compound & space group & method & remark & mixing energy relative to ZrTa₂MoS₈ and ZrNb₂MoS₈ in the Pmm2 structure [meV atom⁻¹] \\
\hline
ZrTaNbMoS8 & Pmm2 & optB86b-vdW & doubtful: it includes the strain energy of another functional's geometry & 2.080 \\